When Ag5SnSe5 (C2/m) is calculated with r²SCAN, the optical reflectivity R at 450 nm is 32 %, the optical reflectivity R at 550 nm is 31 %, the optical reflectivity R at 633 nm is 29 % and the optical reflectivity R at 650 nm is 28 %.